Compound & Case & Method & Remark & Es at the most stable site per atom (α-rhombohedral B reference) [eV] \\
\hline
added boron atom in amorphous Ta₃₆Si₁₄N₅₀ & in one cell, at the most stable site, with nearby atoms Ta 2.15, Ta 2.16, Ta 2.17, Ta 2.17, Ta 2.21, Ta 2.22 Å away, without zero-point energy & PBEsol on rescaled r2SCAN geometries & not checked against measurements; the glass itself settled at a site, which makes this unsure; a most stable site has a host atom moved to another place, and a lower one may have been missed; a learned potential made the glass & -0.55 \\